First-principles data

| Compound | Space group | Case | Functional | Remark | Result |
|---|---|---|---|---|---|
| tetragonal perovskite lead(II) titanate | - | +1.5% strain applied along the [110] axis | DD-RSH-CAM | - | calculated energy band gap 3.5 eV |
| KLaO2 | R-3m | - | PBEsol | - | minimum optical phonon frequency ω_min at the Γ point (imaginary modes negative) 88.81 cm-1; average κL at room temperature 4.794 W m⁻¹ K⁻¹; lattice thermal conductivity perpendicular to the c axis at room temperature 5.986 W m⁻¹ K⁻¹; c-axis κ_lat at room temperature 2.410 W m⁻¹ K⁻¹; isotropic average of the lattice thermal conductivity tensor at room temperature in the absence of isotopic disorder 4.810 W m⁻¹ K⁻¹ |
| tetragonal Hf₂Si (dihafnium silicide) | I4/mcm, No. 140 | +2% strain applied along the [110] axis | PET-MAD-S 1.6 (machine-learned potential) | - | E(ε) − E(0) 4.456 meV per atom; σ (uniaxial, tension positive) 3.874 GPa |
| monoclinic Ga₂Al₃O₈ | C2/m, No. 12 | ε_biax = -1% in the (010) plane | r2SCAN | without LO-TO splitting | ω_max(Γ) 799 cm-1 |
| trigonal Sn₂NbS₃Se₃ | P3m1, No. 156 | 2 GPa | BEEF-vdW | - | volume 23 Å3/atom |
| triclinic Hf₂SnSTe₃Se₂ | P1, No. 1 | - | r²SCAN+D3(BJ) | doubtful: the cell and its end members may not have kept one structure | mixing energy relative to Hf₂SnSSe₅ and Hf₂SnSTe₅ in the Cm structure 11.06 meV per atom |
| trigonal SrCa₂O₃ | P3̄m1, No. 164 | - | rigid-ion Morse (force field) | - | arithmetic mean of the Voigt and Reuss shear moduli 56.26 GPa; E_VRH 142.8 GPa; elastic stiffness constant C11 172.4 GPa; elastic stiffness constant C12 58.20 GPa; elastic stiffness constant C13 76.87 GPa; elastic stiffness constant C33 157.6 GPa |
| rhombohedral Ba₂AgCu | R3m, No. 160 | - | BEEF-vdW | - | minimum optical phonon frequency ω_min at the Γ point (imaginary modes negative) 49.32 cm-1 |
| Zn4RhCu | I4/mmm | - | MACE-MPA-0 (machine-learned potential) | - | enthalpy of formation -0.2 eV/atom |
| orthorhombic BeZn₃Se₂Te₂ | Pmm2, No. 25 | - | r2SCAN | - | minimum optical phonon frequency ω_min at the Γ point (imaginary modes negative) 51.33 cm-1; ε∞ (isotropic average) 6.954; static refractive index n(0) averaged over directions 2.637 |
| triclinic Ca₄Zn₃HgAs₄ | P1, No. 1 | - | HSE06 | - | calculated energy band gap 0.9 eV |
| orthorhombic HfTaPt₄ | Pmmm, No. 47 | - | r2SCAN | without LO-TO splitting | ω_max(Γ) 179 cm-1 |
| hexagonal VIrCo | P6₃/mmc, No. 194 | +1.5% biaxial strain in (0001), no Poisson relaxation | PBEsol | - | minimum optical phonon frequency ω_min at the Γ point (imaginary modes negative) 105.4 cm-1 |
| tetragonal BaCa₃Pd | I4mm, No. 107 | - | LDA | doubtful: it includes the strain energy of another functional's geometry | enthalpy of formation -0.3 eV/atom |
| alpha-AuO₂F₆ | - | 1 GPa | vdW-DF-C09 | - | max. atomic spin moment ms 0.510 Bohr magnetons |
| AuGaSnS4 | I-4 | - | PBEsol | - | minimum optical phonon frequency ω_min at the Γ point (imaginary modes negative) 25.66 cm-1 |